First-principles data

low-density a-InGaZnO$_{4}$ (ρ = 5.53 g/cm³), Zn atom (bonded to 4 O; 3.14 Å from the defect) at an O vacancy (charge 0; the missing O was bonded to 1 Ga and 2 Zn; nearest metals Ga at 1.4 Å, Zn at 1.8 Å, Ga at 2.9 Å, Zn at 3.1 Å and Ga at 3.8 Å) by HSE06 on r2SCAN geometries (remark: such values missed their lab check; a learned potential made the glass) -> zinc-67 quadrupolar coupling C_Q 35.2 MHz